Computed values

According to r2SCAN meta-GGA, bismuth monotelluride (BiTe) in R-3m has a density of states within about 0.2 eV of the Fermi energy of 0.657 states/eV per atom.